DFT results

- Ni-Ir-Pt compound Ni<sub>2</sub>IrPt<sub>2</sub> (R-3m, rhombohedral): r²SCAN unscreened free-carrier plasma energy ħω_p 6.29 eV, lowest bare plasma energy over all polarisations 3.73 eV, localized surface plasmon resonance quality factor −ε<sub>1</sub>/ε<sub>2</sub> at 633 nm 0.84, solar energy absorption of an opaque layer 24 %, light transmittance τ<sub>v</sub> of a 10 nm layer 17 %, width of the energy range where the principal components of Re ε differ in sign 0.00 eV
- Mg-Pd-Au compound Mg<sub>2</sub>Pd<sub>2</sub>Au (Cmc2<sub>1</sub>, orthorhombic): r²SCAN unscreened free-carrier plasma energy ħω_p 5.04 eV, lowest bare plasma energy over all polarisations 4.23 eV, localized surface plasmon resonance quality factor −ε<sub>1</sub>/ε<sub>2</sub> at 633 nm 0.90, solar energy absorption of an opaque layer 30 %, light transmittance τ<sub>v</sub> of a 10 nm layer 36 %, width of the energy range where the principal components of Re ε differ in sign 0.00 eV
- Ti-Ru-Al compound TiRu<sub>3</sub>Al<sub>2</sub> (P4/mmm, tetragonal): r²SCAN unscreened free-carrier plasma energy ħω_p 6.07 eV, lowest bare plasma energy over all polarisations 5.74 eV, energy of the lowest plasmon mode 19.92 eV, solar energy absorption of an opaque layer 45 %, light transmittance τ<sub>v</sub> of a 10 nm layer 28 %, width of the energy range where the principal components of Re ε differ in sign 0.00 eV
- Co-Rh-Al compound CoRhAl<sub>2</sub> (P4/mmm, tetragonal): r²SCAN unscreened free-carrier plasma energy ħω_p 4.57 eV, lowest bare plasma energy over all polarisations 4.13 eV, energy of the lowest plasmon mode 20.26 eV, solar energy absorption of an opaque layer 47 %, light transmittance τ<sub>v</sub> of a 10 nm layer 26 %, width of the energy range where the principal components of Re ε differ in sign 0.00 eV
- Mg-Rh-Au compound MgRhAu (Cm, monoclinic): r²SCAN unscreened free-carrier plasma energy ħω_p 4.77 eV, lowest bare plasma energy over all polarisations 4.39 eV, localized surface plasmon resonance quality factor −ε<sub>1</sub>/ε<sub>2</sub> at 633 nm 0.23, solar energy absorption of an opaque layer 37 %, light transmittance τ<sub>v</sub> of a 10 nm layer 27 %, width of the energy range where the principal components of Re ε differ in sign 0.00 eV
- BiCoS<sub>2</sub> (bismuth cobalt sulfide) (R-3m, rhombohedral): r²SCAN unscreened free-carrier plasma energy ħω_p 5.15 eV, lowest bare plasma energy over all polarisations 1.21 eV, energy of the lowest plasmon mode 19.68 eV, interband absorption edge 0.41 eV, solar energy absorption of an opaque layer 44 %, light transmittance τ<sub>v</sub> of a 10 nm layer 27 %
- Y2AgIn2 (Amm2): r²SCAN unscreened free-carrier plasma energy ħω_p 3.90 eV, lowest bare plasma energy over all polarisations 3.34 eV, energy of the lowest plasmon mode 12.19 eV, solar energy absorption of an opaque layer 46 %, light transmittance τ<sub>v</sub> of a 10 nm layer 31 %, width of the energy range where the principal components of Re ε differ in sign 0.00 eV
- Ir2PtZn4 (Cmmm): r²SCAN unscreened free-carrier plasma energy ħω_p 4.87 eV, lowest bare plasma energy over all polarisations 3.69 eV, energy of the lowest plasmon mode 13.80 eV, localized surface plasmon resonance quality factor −ε<sub>1</sub>/ε<sub>2</sub> at 633 nm 0.23, solar energy absorption of an opaque layer 39 %, light transmittance τ<sub>v</sub> of a 10 nm layer 33 %
- Sc6Pd5Au (Cmmm): r²SCAN unscreened free-carrier plasma energy ħω_p 6.20 eV, lowest bare plasma energy over all polarisations 6.12 eV, energy of the lowest plasmon mode 11.06 eV, localized surface plasmon resonance quality factor −ε<sub>1</sub>/ε<sub>2</sub> at 633 nm 0.94, solar energy absorption of an opaque layer 37 %, light transmittance τ<sub>v</sub> of a 10 nm layer 61 %
- Cs-Au-Ga compound CsAu<sub>3</sub>Ga<sub>2</sub> (Pnma, orthorhombic): r²SCAN unscreened free-carrier plasma energy ħω_p 2.98 eV, lowest bare plasma energy over all polarisations 1.98 eV, localized surface plasmon resonance quality factor −ε<sub>1</sub>/ε<sub>2</sub> at 633 nm 0.12, solar energy absorption of an opaque layer 42 %, light transmittance τ<sub>v</sub> of a 10 nm layer 28 %, width of the energy range where the principal components of Re ε differ in sign 0.00 eV
- VCrIrAl (F-43m): r²SCAN unscreened free-carrier plasma energy ħω_p 3.70 eV, energy of the lowest plasmon mode 20.12 eV, solar energy absorption of an opaque layer 49 %, light transmittance τ<sub>v</sub> of a 10 nm layer 15 %, ⟨ε<sub>2</sub>^inter⟩ (800–2500 nm) 19
- Ba-Au-Bi compound Ba<sub>3</sub>Au<sub>2</sub>Bi<sub>2</sub> (C2/m, monoclinic): r2SCAN+rVV10 unscreened free-carrier plasma energy ħω_p 2.69 eV, lowest bare plasma energy over all polarisations 1.29 eV, energy of the lowest plasmon mode 10.04 eV, solar energy absorption of an opaque layer 60 %, light transmittance τ<sub>v</sub> of a 10 nm layer 38 %, width of the energy range where the principal components of Re ε differ in sign 0.41 eV